Calculated properties

1. rhombohedral Ga7P2As3Sb2 in R3m, No. 160: GFN1-xTB (tight binding) (remark: without LO-TO splitting) highest zone-center phonon 319 cm⁻¹
2. orthorhombic Al2InP2Sb in Imm2, No. 44: PET-OMat-S+D3(BJ) (machine-learned potential) lowest optical phonon at the zone centre (negative if imaginary) 58.40 cm⁻¹, mean lattice thermal conductivity at 300 K 12.95 W/(m K), mean lattice thermal conductivity at 300 K with a single isotope of each element 13.00 W/(m K)
3. cubic AlCaF6 in Fm-3m, No. 225: HSE06 density of states within about 0.2 eV of the Fermi level 1.219 states/eV per atom, shear modulus (Hill average) 19.76 GPa, Young's modulus (Hill average) 53.35 GPa, elastic constant C11 138.0 GPa, elastic constant C12 19.81 GPa, elastic constant C44 7.43 GPa
4. trigonal Be2MgF6 in P-31m, No. 162: r2SCAN static dielectric constant 12.0